DFT results

| compound | space group | case | expt. | method | remark | result |
|---|---|---|---|---|---|---|
| GaIn2Ba8 | P-1, #2 | gap: HSE06, wavelength: 193, period: 100, width: 30, height: 150 | - | PBEsol, with independent particles | - | index of refraction of the film at 193 nm 0.52; film extinction coefficient at 193 nm 1.11 |
| B-tantalum pentoxide | C2/c, #15 | - | - | r²SCAN | - | calculated Kane energy at the minimum direct band gap 0.06 eV |
| Ga2AgAsSe2 | I-4m2, #119 | - | - | r²SCAN | - | largest eigenvalue of κ_lat (r2SCAN, phonon BTE, T = 300 K) 2.44 W/m·K |
| NiTh2C2 | I4/mmm, #139 | - | - | r²SCAN | - | bulk modulus 138 GPa |
| yttrium chromite | Pnma, #62 | - | - | Boltzmann equation in r²SCAN | without scattering by spins | max/min LTC anisotropy at 300 K (DFT-r2SCAN + BTE) 1.02; smallest eigenvalue of the κL tensor at 300 K (r2SCAN-BTE) 9.56 W/m·K; average lattice thermal conductivity at 300 K from the Boltzmann transport equation with r2SCAN 9.64 W/m·K; direction-averaged κL (r2SCAN, 300 K, 20 nm grains) 3.52 W/m·K |
| ReNbTaB4 | Imm2, #44 | - | - | r²SCAN | the magnetic order is undecided | maximum on-site magnetic moment 0.14 μ_B; saturation magnetization 0.03 T; abs((N_↑ − N_↓)/(N_↑ + N_↓)) at EF 5 %; min(E_non-FM) − EFM 3 meV per magnetic atom |
| GeSeS | P21/c | - | - | AMSET without the carriers' screening of phonons (r²SCAN's bands fitted to HSE06's, with spin-orbit coupling) | - | p-type carrier mobility at 900 K computed with AMSET 2 cm² V⁻¹ s⁻¹; Seebeck coefficient calculated with AMSET at 900 K and a hole concentration of 10¹⁹ cm⁻³ 547 μV/K; hole mobility μh at 900 K along the second-highest-mobility axis (AMSET) 3 cm² V⁻¹ s⁻¹; 1/τ_POP (holes, pure crystal, 900 K) 319.6 per ps; polar optical phonon (POP) fraction of intrinsic hole scattering at 900 K 84 %; AMSET electrical conductivity at 900 K for a hole concentration of 10¹⁹ cm⁻³ 3 S/cm |
| Y2O4 | C2/m, #12 | - | - | r²SCAN | - | mass density 5.20 g/cm3; formation energy with respect to competing phases 1 meV per atom; E_coh 6.50 eV atom⁻¹ |
| W4Sr7O19 | C2/m, #12 | - | - | HSE | - | calculated minimum direct band gap 4.24 eV |
| Mo2ScO6 | P4_2/mnm, #136 | (100) slab | - | r²SCAN | - | E_surf 1.16 J m-2 |
| In2ZnCu2S5 | Cm, #8 | - | - | r²SCAN | - | high-frequency dielectric constant 8.13; frequency of the lowest Γ-point optical mode 51 1/cm; maximum zone-center phonon frequency with LO-TO splitting 351 1/cm; mean wavenumber of the polar vibrational modes 192 1/cm |
| NbO5As | P4/nmm, #129 | - | - | r²SCAN | - | rigidity modulus 53 GPa; Young's modulus (Y) 136 GPa |
| Ag2SiSe3 | Cmc2_1, #36 | - | - | strained cells' levels (r²SCAN, without spin-orbit coupling) | - | electron DP constant 5.5 eV |
| Y2OS2 | P2_1/c, #14 | - | - | r²SCAN | - | mass density 4.43 g/cm3; formation energy with respect to competing phases 12 meV per atom; E_coh 6.34 eV atom⁻¹ |
| quartz-type germanium dioxide | - | - | band gap 6.6 eV (hexagonal, quartz type) | HSE | - | calculated energy band gap 5.48 eV |
| Mg3Al2Se6 | R-3m | - | - | HSE | - | calculated energy band gap 2.14 eV |